DFT results

Within PET-OMat-S (machine-learned potential), tetragonal MgZrCu in P4/nmm, no. 129 is found to have an incompressibility of 66 GPa. trigonal LaAlGe2 in P-3m1, no. 164 was studied in PET-MAD-S 1.6 (machine-learned potential), where its incompressibility equals 64 GPa. Within DFT (PBEsol), tetragonal Co2FeGa in P4/mmm, no. 123 is found to have an incompressibility of 209 GPa. In2Al2AsBi3 in P-4m2 was studied in DFT (PBEsol), where its incompressibility equals 44 GPa. ScIrCoGa in F-43m was studied in HSE06 hybrid DFT, where its incompressibility equals 187 GPa. Within AM05, tetragonal CsKPdBr4 in I-4m2, no. 119 is found to have an incompressibility of 8 GPa. BaCaPd in P21/m was studied in PET-OMat-S (machine-learned potential), where its incompressibility equals 19 GPa. Within PET-MAD-S 1.6 (machine-learned potential), monoclinic Zn4Pb2Se4TeS in Cm, no. 8 is found to have an incompressibility of 31 GPa. Within PET-MAD-S 1.6 (machine-learned potential), monoclinic ordered MoSi0.75Ge0.25 in C2/m, no. 12 is found to have an incompressibility of 191 GPa. trigonal Pb2CdS2Se in P-3m1, no. 164 was studied in PET-OMat-S (machine-learned potential), where its incompressibility equals 54 GPa. Within DFT (PBEsol), tetragonal VGa3 in I4/mmm, no. 139 is found to have an incompressibility of 130 GPa. Within DFT (PBEsol), tetragonal Mg3Hf2Ru in P4/mmm, no. 123 is found to have an incompressibility of 71 GPa. trigonal barium metatantalate in P-31m, no. 162 was studied in DFT (PBEsol), where its incompressibility equals 96 GPa. Within DFT (PBEsol), Zr4TiVN6 in P3m1 is found to have an incompressibility of 278 GPa. monoclinic In2Ga5P4As3 in Cm, no. 8 was studied in PET-OMAD-S (machine-learned potential), where its incompressibility equals 67 GPa. Within DFT (PBEsol), cubic CaCu4Sn in F-43m, no. 216 is found to have an incompressibility of 103 GPa. orthorhombic BeHg2Cd2S5 in Imm2, no. 44 was studied in DFT (PBEsol), where its incompressibility equals 66 GPa. Within PET-OMat-S (machine-learned potential), CaInAl in P-62m is found to have an incompressibility of 42 GPa. Within r2SCAN+rVV10, tetragonal HgSnS2 in P4/mmm, no. 123 is found to have an incompressibility of 71 GPa. orthorhombic Hg3S2Te in Imm2, no. 44 was studied in DFT (PBEsol), where its incompressibility equals 53 GPa. trigonal Co2Zn2Ge in P-3m1, no. 164 was studied in SevenNet-0 (machine-learned potential), where its incompressibility equals 110 GPa. tetragonal MgAl2Se4 in I-42m, no. 121 was studied in r2SCAN meta-GGA, where its incompressibility equals 41 GPa. Within PET-MAD-S 1.6+D3(BJ) (machine-learned potential), tetragonal MgHgSi2P4 in I-4, no. 82 is found to have an incompressibility of 80 GPa. Within PET-MAD-S 1.6 (machine-learned potential), cubic ScTiMo4 in F-43m, no. 216 is found to have an incompressibility of 165 GPa.